First-principles data

Calculations on substitutional Ga on the As site at the As-core 90° Shockley partial in gallium arsenide (#216) (Burgers vector 1/6⟨112⟩, line along ⟨110⟩, glide plane (111), core structure: glide set, with the double-period reconstruction, one defect per 16.0 Å of line) with HSE06 on r2SCAN geometries (remark: the same calculation in r2SCAN missed its lab check in Si; includes the potential of a charged line, which depends on the cell) yield an E$_b$ to the dislocation (E$_b$ > 0 attractive), E$_F$ at midgap, q$_{core}$ = -2, q$_{bulk}$ = -1 of 1.92 eV, a defect–dislocation interaction energy at defect charge q = -1, with attraction counted as positive of 1.76 eV and a defect–dislocation interaction energy at defect charge q = -2, with attraction counted as positive of 1.97 eV. With B2GP-PLYP-D3(BJ)//ωB97X-D3(BJ), we obtain for the ionizing electron–As(NH$_2$)$_3$ collision in the gas phase that yields the As(NH$_2$)$_2$ cation, a neutral NH$_2$ fragment and 2 free electrons (remark: not checked against measurements) a thermodynamic threshold energy at 0 K of 9.27 eV.